Computed values

According to r2SCAN, HfFe2Ge2 (No. 139) has a shear modulus of elasticity of 59 GPa and an elastic modulus (E) of 156 GPa. According to r²SCAN+rVV10, TlAgHgTeSe (No. 62) has a shear modulus of elasticity of 10 GPa and an elastic modulus (E) of 28 GPa. According to r²SCAN+rVV10, Sr2Cu2PdO4Cl2 (No. 139) has a shear modulus of elasticity of 33 GPa and an elastic modulus (E) of 85 GPa. According to r²SCAN+rVV10, Tl2Hg3Te4 (No. 15) has a shear modulus of elasticity of 13 GPa and an elastic modulus (E) of 32 GPa. According to r2SCAN, cubic perovskite BaMoO3 (Pm-3m) has a shear modulus of elasticity of 96 GPa and an elastic modulus (E) of 245 GPa. Experimentally, BaMoO3 (Pm-3m) has a shear modulus of 94 GPa (cubic perovskite). According to r2SCAN, Na2MgCl4 (No. 55) has a shear modulus of elasticity of 14.8 GPa and an elastic modulus (E) of 38 GPa. According to r2SCAN, HfNbCo2 (No. 225) has a shear modulus of elasticity of 67.7 GPa and an elastic modulus (E) of 180 GPa. According to r2SCAN, ThAu2Al2 (No. 129) has a shear modulus of elasticity of 54 GPa and an elastic modulus (E) of 143 GPa. According to r²SCAN+rVV10, AgHgAsSe3 (No. 9) has a shear modulus of elasticity of 15 GPa and an elastic modulus (E) of 40 GPa. According to r2SCAN, PdGa2Te4 (I4/m) (no spin) has a shear modulus of elasticity of 21 GPa and an elastic modulus (E) of 48 GPa. According to r2SCAN, ThRu2Ge2 (No. 139) has a shear modulus of elasticity of 78 GPa and an elastic modulus (E) of 203 GPa. At the r2SCAN level, BaP2N4 (No. 44) shows a shear modulus of elasticity of 97 GPa and an elastic modulus (E) of 236 GPa. At the r2SCAN level, WO2 (No. 60) shows a shear modulus of elasticity of 132.5 GPa and an elastic modulus (E) of 345 GPa. At the r²SCAN+rVV10 level, K2HgSnTe4 (No. 121) shows a shear modulus of elasticity of 12.8 GPa and an elastic modulus (E) of 32 GPa. At the r2SCAN level, CaZnPb (No. 186) shows a shear modulus of elasticity of 34.9 GPa and an elastic modulus (E) of 84 GPa. According to PBE, Tm3Mg4Ag2 (No. 189) has a shear modulus of elasticity of 17 GPa and an elastic modulus (E) of 47 GPa.